DFT results

WC gives tetragonal RbPbCl₃ (space group I4/mcm) a formation energy of -1.62 eV/atom.
DFT-PBEsol gives Fe5BGe2 (space group I4/mcm) (+1% biaxial strain in the (100) plane) a magnetic moment of 1.18 μB/atom.
DFT-r2SCAN predicts that rhombohedral LaCsSeTe (space group R3m) has an elastic constant C13 of 18.71 GPa, an elastic constant C33 of 50.43 GPa, an elastic constant C44 of 17.57 GPa, a Poisson's ratio (Hill average) of 0.264, a longitudinal speed of sound in a polycrystal of 3.226 km/s and a transverse speed of sound in a polycrystal of 1.828 km/s.
DFT-r2SCAN predicts that β-AgAlO₂ (+1.5% strain along [010], no Poisson relaxation) has a calculated smallest direct gap of 1.460 eV.
DFT-r2SCAN gives orthorhombic Al₂TiO₅ (space group Pnnm) ((010)-plane biaxial strain: +3%) a volume of 12.1 Å³/atom.
vdW-DF2 gives Ge2Hg2STe3 (space group P4/mmm) a density of states within about 0.2 eV of the Fermi level of 0.448 states/eV per atom.
BLYP gives Ba2Sc2S5 (space group Ima2) a calculated smallest direct gap of 1.486 eV.
BEEF-vdW gives orthorhombic Fe₂Co₂Pd₄As₃P (space group Fmm2) (applied [010]–[001] shear of +3.6%) a density of states within about 0.4 eV of the Fermi level of 0.819 states/eV per atom.
DFT-PBEsol gives hexagonal PtAl₃ (space group P6₃/mmc) (remark: doubtful: the cell is unstable against strain in DFT) an elastic constant C11 of 69.10 GPa, an elastic constant C12 of 226.8 GPa, an elastic constant C13 of 73.53 GPa, an elastic constant C33 of 288.5 GPa and an elastic constant C44 of 41.85 GPa.
evGW@r2SCAN predicts that monoclinic MnS₆F₂ (space group C2/m) (ferromagnetically ordered) has a calculated band gap of 3.58 eV.
DFT-HSE06 predicts that tetragonal Fe₂NiPd (space group P4/nmm) has a density of states within about 0.2 eV of the Fermi level of 0.396 states/eV per atom, a spin polarisation near the Fermi level of -45.04 % and a largest spin moment on one atom of 3.341 μB.
DFT (LDA) predicts that hexagonal NaInBiH (space group P6₃mc) has a volume of 24.0 Å³/atom.
DFT-r2SCAN predicts that trigonal ZrTaCSn (space group P3m1) (P3m1 configuration, 33% heteroatomic pairs) has a volume of 16.7 Å³/atom.
r2SCAN+D3(BJ) gives monoclinic C₁₀H₁₆N₂O₃Se₄ (space group C2/c) a density of 2.258 g/cm³, a mean distance to the nearest neighbour of 1.217 Å, a lattice constant a of 25.99 Å, a lattice constant b of 4.094 Å, a lattice constant c of 15.11 Å and a β of the conventional cell of 104.9 °.
DFT (LDA) gives Cu3Au-type Pd₃Sn a longitudinal speed of sound in a polycrystal of 4.916 km/s, a transverse speed of sound in a polycrystal of 2.423 km/s and an elastic Debye temperature of 326.4 K.
PET-OMat-S (machine-learned potential) predicts that hexagonal Hf₆NiGa₂ (space group P6̄2m) (uniaxial strain ε = -1.5% along [0001]) has a volume of 19.3 Å³/atom.
DFT-HSE06 gives cubic Cs₂ScAgH₆ (space group Fm3̄m) a calculated smallest direct gap of 3.627 eV.
PET-MAD-S 1.6 (machine-learned potential) predicts that Y2RePt3Si4 (space group P-4m2) (+3% biaxial strain in the (001) plane) has a volume of 17.5 Å³/atom.
WC gives tetragonal PdCu₂Si (space group I4̄m2) (remark: doubtful: it includes the strain energy of another functional's geometry) a formation energy of -0.25 eV/atom.
r2SCAN+SOC gives MoPd8 (space group I4/mmm) (-0.75% biaxial strain in the (001) plane) (remark: doubtful: the average over energy may be far from the value at the Fermi level itself, and can even change the other way) a density of states within about 0.2 eV of the Fermi level of 0.776 states/eV per atom.
DFT-r2SCAN gives hexagonal MoFe₇ (space group P6̄m2) (remark: doubtful: it relaxed to a cell whose proportions differ from the given one's by over 8%) a magnetic moment of 2.17 μB/atom.
HSE06+D3(BJ) gives monoclinic C₂H₉N₁₁O₈ (space group C2/c) (external pressure of 1.5 GPa) a calculated band gap of 4.53 eV.
DSH predicts that monoclinic C₂Br₆Zn (space group P2₁/c) (external pressure of 2 GPa) has a calculated smallest direct gap of 4.753 eV.
DFT-r2SCAN gives tetragonal Cr₅B₃ (space group I4/mcm) ((001)-plane biaxial strain: +0.75%) a density of states within about 0.4 eV of the Fermi level of 0.755 states/eV per atom, an energy relative to the unstrained cell of 2.011 meV/atom and a mean in-plane stress, positive in tension of 4.712 GPa.